r2SCAN predicts that hcp Y has a room-temperature resistivity of 61.1 μΩ-cm. Experimentally, Y (P63/mmc) has a resistivity of 57 μΩ cm (298 K). PBE gives trigonal Ta<sub>2</sub>MoC<sub>3</sub> in P-3m1, trigonal a DOS within ~0.2 eV of E<sub>F</sub> of 0.408 states/eV per atom.